Simulation summary

fluorite CaF₂, calcium–fluorine divacancy, energetically preferred configuration in each charge state by HSE (remark: the supercell may bias an open shell's anisotropy; not checked against measurements) → transition level above the valence band top at a hydrostatic volume change of -1.5% (-1/-2) 8.968 eV, transition level above the valence band top at a hydrostatic volume change of +1.5% (-1/-2) 8.840 eV, transition level above the valence band top at -2% biaxial strain in the (001) plane in the most favourable orientation (-1/-2) 8.975 eV, transition level above the valence band top at +2% biaxial strain in the (001) plane in the most favourable orientation (-1/-2) 8.669 eV, transition level above the valence band top at -1% strain under uniaxial stress along [110] in the most favourable orientation (-1/-2) 8.917 eV, transition level above the valence band top at +1% strain under uniaxial stress along [110] in the most favourable orientation (-1/-2) 8.877 eV
HBr adsorbed on hydroxylated monoclinic ZrO2(-111), with 4.5 bridging OH per nm², coverage 0.75 per nm², intact by r2SCAN+rVV10 (remark: at best metastable, as a reacted form is lower in r2SCAN+rVV10) → deformation energy of the surface 0.03 eV, deformation energy of the adsorbate 0.00 eV, interaction energy of the deformed adsorbate and surface -0.47 eV, nonlocal dispersion term of the adsorption energy -0.18 eV, zero-point energy change on adsorption 0.04 eV, highest harmonic wavenumber of the adsorbate 2599 cm-1